Calculated properties

With r2SCAN with HSE06 band edges, we obtain for Cl on O's site in Y2WO6 in P212121 (site 4a at 0.18 0.64 0.82) a transition level above valence band (+1/0) of 3.94 eV and a transition level below conduction band (+1/0) of 1.05 eV.